DFT results

Within r²SCAN+rVV10, wurtzite GaN with 16.7% Mg and 16.7% Sn on the cation sublattice (cell and ions relaxed to zero stress, single Ga<sub>32</sub>Mg<sub>8</sub>Sn<sub>8</sub>N<sub>48</sub> SQS cell) (remark: this method missed its lab check) is found to have an ε<sub>∞</sub> perpendicular to c of 5.72 and an optical dielectric constant along the c-axis of 5.92.